In2Al5P6As (R3m) (-0.75% biaxial strain in the (11-20) plane) was studied in DFT-r2SCAN, where its directional harmonic mean hole mass ⟨1/m_h*⟩⁻¹ equals 0.367 m_0, its strain energy equals 1.329 meV atom⁻¹ and its mean in-plane stress (negative in compression) equals -1.279 GPa. monoclinic C₆H₄BrNO (P2₁/c) (under 6 GPa pressure) was studied in r2SCAN+D3(BJ) (remark: doubtful), where its directional harmonic mean hole mass ⟨1/m_h*⟩⁻¹ equals 8.757 m_0.